DFT results

RPA@r2SCAN predicts that YGe₂ in I4/mmm, no. 139 has an energy relative to the AlB₂-type phase of 105.2 meV atom⁻¹.